## NiAs-type CuSn (space group P6_3/mmc), (10-10) surface plane, top layer Sn, then 2 Cu
DFT-r2SCAN results
isotropic surface stress f (tensile positive): -0.3 N/m

## D0a Ni3Ta, (100) surface plane, top layer Ni3Ta, then Ni3Ta
DFT-r2SCAN results
isotropic surface stress f (tensile positive): 2.8 N/m

## B2Ni2Sr (space group Cmcm), (110) surface plane, top layer SrNi2, then 2 B
DFT-r2SCAN results
isotropic surface stress f (tensile positive): -0.1 N/m

## HgMg2Se5Zn2 (space group I-4m2), (1110) surface plane, top layer HgMg2Se5Zn2, then HgMg2Se5Zn2
r2SCAN+rVV10 results
isotropic surface stress f (tensile positive): 0.2 N/m

## Ge3SnTe4 (space group Pmmm), (001) surface plane, top layer a half-occupied layer of SnTe, then GeTe
r2SCAN+rVV10 results
isotropic surface stress f (tensile positive): 0.0 N/m

## CeCsF5 (space group P2_1/c), (010) surface plane, top layer 2 Cs, then 4 F
DFT-r2SCAN results
isotropic surface stress f (tensile positive): -0.4 N/m

## Sn3Ti2 (space group Cmce), (101) surface plane, top layer 2 Sn, then Ti
DFT-r2SCAN results
isotropic surface stress f (tensile positive): 1.6 N/m

## AuLa (space group Cmcm), (110) surface plane, top layer La, then Au
DFT-r2SCAN results
isotropic surface stress f (tensile positive): 0.8 N/m

## Al2Mn3Si3 (space group P-1), (10-1) surface plane, top layer MnAl, then Si
DFT-r2SCAN results
isotropic surface stress f (tensile positive): 0.6 N/m

## MgH4C4O6 (space group C2/c), (110) surface, ending in H over O
DFT-r2SCAN results
isotropic surface stress f (tensile positive): 0.1 N/m

## K3NpO4(OH)2·2H2O (space group P2_1/c), (100) surface plane, top layer H, then O and K
DFT-r2SCAN results
isotropic surface stress f (tensile positive): 0.1 N/m

## C3Nb2Zr (space group Immm), (001) surface plane, top layer a half-occupied layer of ZrC, then NbC
DFT-r2SCAN results
isotropic surface stress f (tensile positive): 2.2 N/m

## F4H8N2OV (space group Pna2_1), (010) surface plane, top layer H, then H (out of NH2), NH (out of NH2) and F
r2SCAN+U+rVV10 results
isotropic surface stress f (tensile positive): 0.5 N/m

## CaAg2 (space group Imma), (001) surface, ending in 2 Ag over Ca
DFT-r2SCAN results
isotropic surface stress f (tensile positive): 0.9 N/m

## GePbS4Tl2 (space group P2_1/c), (010) surface plane, top layer Tl, then S, 2 S (out of GeS2), Ge (out of GeS2), TlPb, S, S, TlPb, Tl, S, GeS2 and GeS2
r2SCAN+rVV10 results
isotropic surface stress f (tensile positive): 0.2 N/m

## Heusler Co2SnV, (111) surface plane, top layer a half-occupied layer of V, then Co
DFT-r2SCAN results
isotropic surface stress f (tensile positive): -1.0 N/m

## C4HfZr3 (space group Pm-3m), (110) surface plane, top layer a half-occupied layer of Zr2C2, then HfZrC2
DFT-r2SCAN results
isotropic surface stress f (tensile positive): 0.9 N/m

## C8H6Br2Cl2CuN4 (space group P2_1/c), (011) surface plane, top layer Cl, then N, a half-occupied layer of C2H2, C, Cl and C
r2SCAN+rVV10 results
isotropic surface stress f (tensile positive): 0.0 N/m

## half-Heusler HfRuSb, (110) surface plane, top layer HfRuSb, then HfRuSb
DFT-r2SCAN results
isotropic surface stress f (tensile positive): 1.3 N/m

## BaSb2Sn2 (space group R-3m), (0001) surface plane, top layer Sn, then Sb
r2SCAN+rVV10 results
isotropic surface stress f (tensile positive): 0.6 N/m

## Bi6O12V (space group R-3), (01-12) surface plane, top layer O, then Bi and O
DFT-r2SCAN results
isotropic surface stress f (tensile positive): -0.7 N/m

## STe4Zn5 (space group Imm2), (010) surface plane, top layer Zn, then Te, Te, Zn and ZnS
r2SCAN+rVV10 results
isotropic surface stress f (tensile positive): 0.4 N/m

## BaCuScTe3 (space group Cmcm), (001) surface plane, top layer a half-occupied layer of BaCuTe, then Te
r2SCAN+rVV10 results
isotropic surface stress f (tensile positive): 0.1 N/m

## BiGaMnO5 (space group Pbam), (100) surface plane, top layer BiO2, then GaO2
r2SCAN+U results
isotropic surface stress f (tensile positive): -0.9 N/m